Simulation summary

Crystal, Symmetry, System, Theory, Remark, Result
baddeleyite-type hafnium oxide, -, "Mg dopant on a Hf site, charge -1, spin 1/2, about C1 symmetry, nucleus: O with 3 Hf at 2.03 to 2.16 Å, 2.82 Å from the atom with the most spin", DD-PBE0 on HSE06 geometries, this charge is never the stable one, ¹⁷O isotropic hyperfine coupling constant -6.16 MHz; ¹⁷O anisotropic hfi parameter (A∥ − a)/2 -6.88 MHz; electric quadrupole interaction constant eQV_zz/h of O-17 -1.05 MHz; net spin within the atom's Voronoi cell 0.038 electrons
gaseous ZnEtPh⁻, -, "doublet, anion of: ethyl(phenyl)zinc", ωB97X-D3(BJ), the ion is at best metastable, distance from the Zn centre to the nearest ligand C atom 2.036 angstrom; maximum centre-to-ligand Zn–C distance 2.041 angstrom; C–Zn–C interatomic angle 124 degrees
wurtzite ZnO with Sr on 33.3% of the cation sites, -, "stress-free, one quasi-random Zn32Sr16O48 cell", r2SCAN+rVV10, not checked against measurements, cell parameter a 3.456 angstrom; c-axis length 5.414 angstrom
amorphous indium gallium zinc oxide with an atomic ratio of In:Ga:Zn = 1:3:6, -, "O atom (bonded to 1 Ga and 2 Zn; 3.41 Å from the defect) at interstitial H (charge -1; as H on metal; nearest metals Zn at 1.6 Å, Zn at 1.6 Å, In at 2.7 Å, Zn at 3.1 Å and Zn at 3.2 Å)", HSE06 on r2SCAN geometries, such values missed their lab check; a learned potential made the glass; usually not the lowest form at this charge; includes a lasting rearrangement of the glass, oxygen-17 quadrupolar coupling C_Q 6.26 MHz
the gas-phase dissociative ionization e⁻ + EtSH → CH3CHSH⁺ + H + 2 e⁻, -, parent molecule: ethanethiol, B2GP-PLYP-D3(BJ)//ωB97X-D3(BJ), not checked against measurements, minimum energy thermochemically required for the reaction at 0 K 10.75 eV
tetragonal germanium dioxide, -, Li interstitial, DD-RSH-CAM, a lower state may be missing; this method missed its lab check, most positive thermodynamically stable charge state 1 e; q_min (lowest stable charge state) 0.00 e
amorphous InGaZnO4 of low density (5.24 g/cm³), -, "O atom (bonded to 2 Ga and 2 Zn; 3.93 Å from the defect) at an O vacancy (charge +2; the missing O was bonded to 2 In and 2 Zn; nearest metals In at 2.4 Å, Zn at 2.4 Å, Zn at 2.5 Å, In at 2.7 Å and Ga at 3.4 Å)", DFT-r2SCAN, such values missed their lab check; a learned potential made the glass, oxygen-17 quadrupolar coupling C_Q -4.61 MHz; asymmetry ηQ of the quadrupole coupling tensor 0.84
clean (100) surface of silicon with p(2×2) ordering of buckled dimers, -, "Br atom (in Br3Ti; bonded to Ti, and to Si of the surface; one of 2 alike) of reacted TiBr4 (split into Br3Ti (on Si) and Br (on Si)), surface coverage 0.85 nm⁻²", HSE06 ΔSCF on r2SCAN+rVV10 geometries, not checked against measurements; other products may be lower, ΔEB(Br 3d5/2) relative to Ti-bonded Br in TiBr4 gas -1.13 eV
interstitial H atom in the vicinity of the a-HfO2/a-SiO2 interface, -, "z = 2.5 Å into a-SiO2 (z = 0 at interface 2), nearest bonded atoms 1 O at q = +1 and 1 Si at q = -1", TASK, "one site in one model; includes a wider rearrangement of the stack; the H stays a proton, with its electrons on the stack's own atoms; not converged with the cell's size; the same calculation in HSE06 missed its lab check", "effective electron correlation energy, U_eff, of the defect in charge state 0 -3.09 eV"
W⁺ + S dissociation channel of isolated WS⁺, -, -, ωB97M-V//ωB97X-D3(BJ), "not checked against measurements; includes a large, rough spin-orbit shift", D(0 K) 5.03 eV
an extra H atom in amorphous TiSi, -, "in one cell, at the highest saddle of the easiest endless path, with nearby atoms Si 1.71, Ti 1.73, Ti 1.74 Å away, without zero-point energy", RPBE on rescaled r2SCAN geometries, not checked against measurements; for H in metallic glasses such barriers are mostly above the measured ones; a learned potential made the glass, per-atom permeation barrier relative to gaseous H2 0.74 eV; diffusion energy barrier 1.06 eV
Cd3In, Pm-3m, "orientation-averaged, single crystal, diffuse surface scattering (p = 0)", PBEsol + a Boltzmann size-effect model, not checked against measurements; its bulk resistivity comes from a calculation that missed its lab check; the lattice has imaginary phonons at 295 K in one or more functionals, thin-film resistivity at 295 K and 5 nm thickness 15.5 micro-ohm cm; thin-film resistivity at 295 K and 10 nm thickness 11.8 micro-ohm cm; thin-film resistivity at 295 K and 20 nm thickness 9.76 micro-ohm cm; thin-film resistivity at 295 K and 50 nm thickness 8.57 micro-ohm cm
regular Al-O bond near the interface of Al2O3 on GaN(0001), -, "1.6 Å into the amorphous Al2O3 from interface 1, the Ga face, (0001), of GaN against Al2O3, total charge 0, reaction: among the atoms of Al-O + HF, a step that breaks O-Al, Al-O and O-Al and forms Ga-O, O-Al, O-Al, O-Al, Al-O and Al-F", HISS, one path at one site in one model; not checked against measurements, "IS energy referenced to the separated reactants, neutral site and gas-phase HF 0.28 eV; relative energy of the final state (zero: separated neutral site and HF gas molecule) 0.01 eV"
"germanium-doped Hf0.5Zr0.5O2 in the polar Pca2_1 phase, Ge on 6.25% of cation sites", -, "(111) film with εxx = εyy = -2% in the film plane, one quasirandom Hf15Zr15Ge2O64 supercell, monodomain, index 1 for the long axis, index 3 for the polarization direction relative to fluorite", DFT-PBEsol, not checked against measurements, elastic stiffness C11 345 GPa; elastic stiffness C22 375 GPa; elastic stiffness C33 377 GPa; elastic stiffness C23 131 GPa; elastic stiffness C13 113 GPa; elastic stiffness C12 138 GPa
Ru (ruthenium), P63/mmc, Cr substituting for Ru at the (10-12) coherent twin boundary, DFT-r2SCAN, -, magnetic moment of Cr (on the tighter site in the fault plane) 0.96 μB; magnetic moment of the chromium atom at a site remote from the fault plane 1.90 Bohr magnetons
antipolar orthorhombic (Pbca) Hf0.5Zr0.5O2, -, "clamped to the polar phase's (001) plane at -3% biaxial strain, in its own lowest orientation, one quasi-random Hf16Zr16O64 cell", HSE06 on r2SCAN+rVV10 geometries, not checked against measurements, relative energy with respect to the ferroelectric Pca2_1 film -90.5 meV per formula unit